Calculated properties

With r2SCAN, we obtain for a Ga atom (neighbours O at 1.96, 1.97, 2.00 and 2.01 Å; H at 1.58 Å; nearest metal Zn at 2.93 Å; 1.58 Å from the defect) at interstitial H (charge -1; as H on metal; nearest metals Ga at 1.6 Å, In at 2.7 Å, Ga at 2.7 Å, Ga at 2.9 Å and Zn at 2.9 Å) in low-density amorphous InGaZnO4 (5.24 g/cm³) (remark: not checked against measurements; a learned potential made the glass; usually not the lowest form at this charge; without the cell's charged background, about 0.2 eV higher per unit of positive charge; with the core hole its sign may differ) an initial-state contribution to the Ga 1s binding energy shift from the average over Ga atoms in the defect-free film of 0.14 eV and a Ga 1s binding energy shift without final-state effects, relative to the same atom in the absence of the defect of -0.44 eV.

With r2SCAN, we obtain for a Ga atom (bonded to 4 O; 2.94 Å from the defect) at interstitial H (charge -1; as a hydroxyl; nearest metals Ga at 2.4 Å, Ga at 2.5 Å, Ga at 2.5 Å, Ga at 2.6 Å and Ga at 2.9 Å) in Ga2O3 (amorphous) (remark: not checked against measurements; a learned potential made the glass; metals trap two of the electrons, and in HSE06 such forms are almost never as stable as charge +1; without the cell's charged background, about 0.2 eV higher per unit of positive charge; with the core hole its sign may differ) an initial-state contribution to the Ga 1s binding energy shift from the average over Ga atoms in the defect-free film of 0.07 eV and a Ga 1s binding energy shift without final-state effects, relative to the same atom in the absence of the defect of -0.03 eV.

With r2SCAN, we obtain for a Ga atom (bonded to 4 O; 3.84 Å from the defect) at an O vacancy holding two H (charge +2; as one H on metal and a hydroxyl; the missing O was bonded to 2 In and 2 Ga; nearest metals Ga at 1.8 Å, Ga at 2.2 Å, In at 2.4 Å, In at 2.5 Å and Zn at 3.5 Å) in amorphous In-Ga-Zn oxide (In:Ga:Zn = 4:2:3) (remark: not checked against measurements; a learned potential made the glass; without the cell's charged background, about 0.2 eV higher per unit of positive charge; with the core hole its sign may differ) an initial-state contribution to the Ga 1s binding energy shift from the average over Ga atoms in the defect-free film of -0.11 eV and a Ga 1s binding energy shift without final-state effects, relative to the same atom in the absence of the defect of 0.10 eV.

With r2SCAN, we obtain for a Ga atom (bonded to 4 O; 2.85 Å from the defect) at an O vacancy (charge +2; the missing O was bonded to 3 Ga; nearest metals Ga at 2.3 Å, Ga at 2.6 Å, Ga at 2.8 Å, Ga at 2.8 Å and Zn at 2.9 Å) in a-InGaZnO (In:Ga:Zn = 1:3:2) (remark: not checked against measurements; a learned potential made the glass; without the cell's charged background, about 0.2 eV higher per unit of positive charge; with the core hole its sign may differ) an initial-state contribution to the Ga 1s binding energy shift from the average over Ga atoms in the defect-free film of -0.43 eV and a Ga 1s binding energy shift without final-state effects, relative to the same atom in the absence of the defect of -0.04 eV.

Calculations on a Ga atom (bonded to 4 O; 3.71 Å from the defect) (the lower in shift of 2 such) at interstitial H (charge -1; as H on metal; nearest metals In at 1.9 Å, In at 1.9 Å, Zn at 3.0 Å, Ga at 3.3 Å and In at 3.4 Å) in a-InGaZnO (In:Ga:Zn = 2:2:1) with r2SCAN (remark: not checked against measurements; a learned potential made the glass; usually not the lowest form at this charge; without the cell's charged background, about 0.2 eV higher per unit of positive charge; with the core hole its sign may differ) yield an initial-state contribution to the Ga 1s binding energy shift from the average over Ga atoms in the defect-free film of -0.22 eV and a Ga 1s binding energy shift without final-state effects, relative to the same atom in the absence of the defect of -0.19 eV.